[r2SCAN+D3(BJ)-ATM] Nb2W3 in Fmmm: average DOS within approximately ±0.4 eV of the Fermi level = 0.523 states/eV per atom